First-principles data

Compound  Symmetry  Method  Remark  Result
AgInSiSe4  I-4  GGA-PBEsol  -  harmonic mean of the directional hole effective masses 0.349 m_e; VRH shear modulus G 19.26 GPa; Young's modulus (Voigt–Reuss–Hill average) 48.85 GPa; stiffness matrix element C11 52.17 GPa; stiffness matrix element C12 27.52 GPa
Au6In2Sn  C2/m  PET-MAD-S 1.6 (machine-learned potential)  without LO-TO splitting  highest-frequency Γ mode without LO–TO splitting 142 cm-1